Q: What does r²SCAN give for rhodium(III) sulfide (Pbcn)?
A: The mean Rh on-site force constant is 262 N/m and the mean S on-site force constant is 215 N/m.

Q: What does HSE06 with spin–orbit coupling give for p-type transport in C2H3CuN4 (P21/c)?
A: The Seebeck coefficient S at T = 900 K and doping concentration 1e+18 cm⁻³ is 781 μV K⁻¹, the Seebeck coefficient S at T = 900 K and doping concentration 1e+19 cm⁻³ is 582 μV K⁻¹, the Seebeck coefficient S at T = 900 K and doping concentration 1e+20 cm⁻³ is 384 μV K⁻¹ and the Seebeck coefficient S at T = 900 K and doping concentration 1e+21 cm⁻³ is 182 μV K⁻¹.